DFT results

## Pca2_1 HfO2 (101) slab in vacuum (8 cation layers), c as the polar axis, uptake of 4 H2O per surface in a 36 Å² cell
r²SCAN+rVV10 results
remark: not checked against measurements; it may have no barrier to the lower form; only metastable
mean Bader charge of H2O bound to no cations (at the polarization's negative face): 0.00 e
mean bond length of H2O bound to 1 cation (at the polarization's negative face): 2.22 Å
mean Bader charge of H2O bound to 1 cation (at the polarization's negative face): -0.01 e

## SiI2N(C(CH3)(NCH3))(CH3)_ad → Me-amd_ad + SiI2_ad at the (100) surface of Ni2Si (δ phase, Ni-terminated, b < a < c), Me-amd: N,N'-dimethylacetamidinate
rev-vdW-DF2 results
remark: the barrier may be too low, as DFT didn't follow the whole path
N-Si distance in the transition state (breaking bond): 2.42 Å
magnitude of the transition state's imaginary frequency (rigid slab): 104 cm-1
net Bader charge on the adsorbate in the transition state: -0.18 e
zero-point correction to the forward barrier: -0.03 eV

## wurtzite GaN co-doped with Ca (16.7% of cation sites) and Ge (16.7% of cation sites), fully relaxed, single Ga32Ca8Ge8N48 SQS
HSE06 results
remark: this method missed its lab check
computed band gap (counting any defect levels): 2.1 eV

## Mo(cht)(CO)2* on a-Si3N4 (4.3 NH2 and 4.3 NH per nm²), formed via Mo(cht)(CO)3 → Mo(cht)(CO)2* + CO, reaction Mo(cht)(CO)2* + H2 → MoH(cht)(CO)2* + H* (with that H on an atom that held the fragment), 10 Pa gas pressure, 1.16 nm² cell
transition-state theory on HSE06-D3(BJ)//r²SCAN+rVV10 results
remark: not checked against measurements; a lower path may exist; its edge-sharing tetrahedra may be unusually reactive; one patch of a glass that a learned potential made; other bonds change too; the adsorbed and transition states count from slightly different forms of the surface; the product can fall back, so it assumes a further step that takes 1 s; the reference surface relaxed to a lower form; the slab has a lower form; with estimated vibrations
log10 of the net rate per site in s⁻¹, ignoring competing reactions (150 °C): -17.9
log10 of the net rate per site in s⁻¹, ignoring competing reactions (250 °C): -16.6
log10 of the net rate per site in s⁻¹, ignoring competing reactions (350 °C): -15.7
log10 of the net rate per site in s⁻¹, ignoring competing reactions (450 °C): -15.0